Task: estimate the MACE-MPA-0+D3(BJ) (machine-learned potential) result for YSc2N3 [Immm].
Answer: B0 185 GPa

Task: estimate the DFT-PBEsol result for Sn2GeSeTe2 [P3m1].
Answer: B0 44 GPa

Task: estimate the PET-OMat-S (machine-learned potential) result for Zr3Ta4C7 [C2/m].
Answer: B0 267 GPa

Q: What does PET-OMAD-S (machine-learned potential) give for Ge3C [R3m]?
A: The B0 is 96 GPa.

Q: What does PET-OMat-S (machine-learned potential) give for Co2Ta5NbS12 [P321]?
A: The B0 is 80 GPa.

Task: estimate the DFT (LDA) result for CdGeBi2 [P-4m2].
Answer: B0 48 GPa

As measured, Pd (Fm-3m) has a bulk modulus of 180.8 GPa (300 K).
Q: What does DFT-PBE give for Pd?
A: The B0 is 172 GPa.

Q: What does DFT-PBEsol give for YTh3N4 [Pm-3m]?
A: The B0 is 187 GPa.

Task: estimate the SevenNet-0 (machine-learned potential) result for MnCoPtNi [Pmm2].
Answer: B0 148 GPa

Task: estimate the PET-OMat-S (machine-learned potential) result for InGaNAs [R3m].
Answer: B0 66 GPa

In the lab, HfGeO4 (I41/a) shows a bulk modulus of 242 GPa.
Q: What does MACE-MPA-0+D3(BJ) (machine-learned potential) give for HfGeO4 [P21/m]?
A: The B0 is 91 GPa.

Task: estimate the MACE-MPA-0 (machine-learned potential) result for In2AlGaO6 [R3].
Answer: B0 180 GPa